Computed values

## trigonal MnBaTeO6 (space group P312, #149)
DFT (r2SCAN) results
mean sound velocity (Debye average): 3.28 km s⁻¹
max. P-wave velocity V_P over all directions: 6.57 km s⁻¹
slowest speed of sound in any crystal direction: 2.33 km s⁻¹
longitudinal acoustic impedance of the polycrystalline aggregate: 29.7 MRayl
Cahill–Watson–Pohl κ_L,min at T = 300 K: 0.95 W/m-K

## hexagonal FeBrCl (space group P63mc, #186)
hybrid DFT (HSE06) results
remark: without spin-orbit coupling
min[E_CB2(k) − E_CB1(k)] for k near the CBM (HSE06, up to 5 eV): 0.00 eV
in-plane averaged m_e* (HSE06): 6.31 m_e

## Cu5Ge (space group R32)
phonons alone in r2SCAN, at 300 K results
electron λ_mfp(300 K): 12.9 nm
resistivity due to phonon scattering at 300 K, calculated with the r2SCAN functional and any correction for spin-orbit interaction: 9.06 μΩ-cm

## cubic SnSc3B (space group Pm-3m, #221)
r2SCAN, from the Fermi surface results
average Drude plasma frequency: 1.53 eV

## Ag2HgSiSe3S (space group Cm)
G0W0@r2SCAN (with r2SCAN's spin-orbit coupling added) results
calculated spin-orbit-corrected G0W0 minimum direct gap: 1.33 eV
calculated energy difference between the lowest direct and fundamental quasiparticle gaps (G₀W₀ including spin–orbit coupling): 0.05 eV

## zinc monoselenide
r2SCAN+rVV10 results
r2SCAN Boltzmann-transport lattice thermal conductivity κ_l along the best-conducting direction at 300 K: 20.77 W/m-K

## clausthalite (lead monoselenide)
r2SCAN+rVV10 results
bulk modulus B: 55 GPa
experiment: bulk modulus 54 GPa (clausthalite)

## zinc aluminate spinel (space group Fd-3m, #227), temperature: 300, mass of: Zn, mass: 36.6
Boltzmann equation in r2SCAN, with Zn's mass set to 36.6 results
relative coherence contribution to the lattice thermal conductivity at 300 K (BTE, r2SCAN, one element's mass changed): 3.09 %
r2SCAN BTE 4ph share of heat-carrying phonon scattering at T = 300 K with mass substitution on one element: 2.9 %
mean free path Λ_50 at which the normalized cumulative κ_lat reaches 0.5 (r²SCAN BTE, one element's mass modified, T = 300 K): 114.2 nm
lattice thermal conductivity along the a axis at 300 K from the Boltzmann transport equation in r2SCAN with the atomic mass of one element changed: 34.86 W/m-K
b-axis lattice thermal conductivity at 300 K (BTE, r2SCAN) with the atomic mass of one element changed: 34.86 W/m-K
phonon thermal conductivity in the c direction at 300 K from the BTE with r2SCAN force constants and one element assigned a different mass: 34.86 W/m-K

## triclinic Ni3Na2O5 (space group P-1, #2)
Boltzmann equation in r2SCAN+U results
remark: without scattering by spins
lattice thermal conductivity anisotropy κ_max/κ_min at 300 K (r2SCAN+U, BTE): 1.63
smallest principal value of the lattice thermal conductivity tensor at 300 K from the Boltzmann transport equation with r²SCAN+U: 7.20 W/m-K
r2SCAN+U direction-averaged lattice thermal conductivity κ_L at 300 K: 9.40 W/m-K

## tetragonal InTc2Hf3 (space group P4/mmm, #123)
the Boltzmann equation for a metal (r2SCAN, scaled by Ziman's formula, with PBEsol's spin-orbit correction) results
phonon-limited resistivity at 77 K from the Ziman formula (r2SCAN, including any spin-orbit correction): 3.88 μΩ-cm

## orthorhombic Zn6Ir11B5 (space group Pmm2, #25)
DFT (r2SCAN) results
volume: 12.4 Å³ per atom

## orthorhombic Al2YN3 (space group Cmc21, #36)
hybrid DFT (HSE06) results
BTE-calculated a-axis lattice thermal conductivity κ_L at T = 300 K at the HSE06 level: 15.80 W/m-K
lattice contribution to the thermal conductivity along b at 300 K (Boltzmann transport, HSE06 hybrid functional): 18.27 W/m-K
lattice thermal conductivity along the c axis at 300 K (BTE, HSE06): 21.97 W/m-K
phonon mean free path at 50% cumulative lattice thermal conductivity at 300 K (BTE, HSE06): 152.5 nm
average lattice thermal conductivity without isotope scattering at 300 K from the Boltzmann transport equation using HSE06: 18.69 W/m-K
Γ_4ph/Γ_total of heat-carrying modes (300 K, BTE, HSE06): 5.6 %

## tetragonal ZnAg2SiTe4 (space group I-4, #82)
r2SCAN+rVV10 results
mass density: 5.80 g/cm³
signed distance to the hull of all other phases (positive above): 1 meV/atom
cohesive energy: 3.05 eV per atom

## triclinic Mo5Ag4O17 (space group P-1, #2)
DFT (r2SCAN) results
bulk modulus B: 60 GPa

## rhombohedral Pd2Te3 (space group R-3m, #166)
rev-vdW-DF2 results
magnetic moment per atom: 0.00 μB/atom

## Ca3UN4 (space group I4/mmm)
DFT (r2SCAN) results
bulk modulus B: 125 GPa

## tetragonal Pd9Mn2Sc(111) slab (space group P4/mmm, #123)
DFT (r2SCAN) results
WF: 4.42 eV

## orthorhombic Ag2GeS3(010) slab (space group Cmc21, #36)
r2SCAN+rVV10 results
E_surf: 0.41 J m⁻²

## monoclinic In2AgAsS2 (space group Cm, #8)
DD-r2SCANH with spin-orbit coupling results
DD-r²SCANH E_g(min. direct) − E_g(fundamental): 0.00 eV

## rock-salt thorium nitride (space group Fm-3m, #225)
Ziman's formula (on r2SCAN's electron-phonon coupling, with PBEsol's spin-orbit correction) results
temperature coefficient of the phonon-limited resistivity at 300 K (r2SCAN, with any spin-orbit correction): 0.391 % per K

## brunogeierite (iron(II) orthogermanate), temperature: 300, grain: 50
Boltzmann equation in r2SCAN+U results
remark: without scattering by spins
average lattice thermal conductivity at 300 K from the Boltzmann transport equation with r2SCAN+U: 13.84 W/m-K
smallest principal value of the lattice thermal conductivity tensor at 300 K from the Boltzmann transport equation with r²SCAN+U: 13.05 W/m-K
lattice thermal conductivity anisotropy κ_max/κ_min at 300 K (r2SCAN+U, BTE): 1.09
mean phonon thermal conductivity κ_ph at 300 K and 50 nm grain size calculated using r2SCAN with a Hubbard U correction: 7.2 W/m-K

## orthorhombic MnLaSbO6 (space group Pna21, #33)
DFT (r2SCAN) results
max. atomic moment: 2.46 μB
spontaneous magnetization: 0.00 T
energy change from FM to the most stable non-FM ordering: -2 meV per magnetic atom

## Ni4InSb (space group Cmcm)
r2SCAN+rVV10 results
magnetic moment per atom: 0.00 μB/atom

## mcbirneyite (copper(II) orthovanadate)
r2SCAN+U results
magnetic moment per atom: 0.00 μB/atom

## chalcopyrite magnesium silicon diphosphide
HSE06 with spin-orbit coupling results
n-region electron density-of-states mass m_de: 0.39 m_e
calculated difference between the lowest direct and fundamental band gaps (E_dir − E_g): 0.00 eV

## ZrSe3 (space group P21/m)
a photodiode's simulation (drift-diffusion, with HSE06's gap and carriers and r2SCAN+rVV10's spectrum) results
bandwidth-efficiency product: 0.00 GHz

## orthorhombic hafnium digermanide (space group Cmcm, #63)
r2SCAN, with independent particles results
extinction coefficient κ of the film at a wavelength of 365 nm: 3.05
real part of the film's complex refractive index at 365 nm: 3.12

## monoclinic TiCrLaCaO6 (space group Pc, #7)
r2SCAN+U results
volume: 11.5 Å³ per atom

## CaRuSi (space group P4/nmm)
DFT (r2SCAN) results
electron–phonon coupling constant times mean square phonon energy (r2SCAN, including any spin–orbit correction): 133 meV²
logarithmic average phonon frequency ω_log in r2SCAN, including any spin-orbit correction: 19.6 meV

## Hf2CuGa3 (space group P3m1)
DFT (r2SCAN) results
magnetic moment per atom: 0.00 μB/atom

## In2S (space group R-3m), (0001) surface
r2SCAN+rVV10 results
E_surf: 0.36 J m⁻²

## tetragonal ordered Mg0.2Hg0.8Te (space group I-4m2, #119)
DFT (r2SCAN) results
MFP below which phonons contribute 50% of κ_lat at 300 K (r²SCAN, BTE): 34.3 nm
r2SCAN BTE 4ph share of heat-carrying phonon scattering at T = 300 K: 44.2 %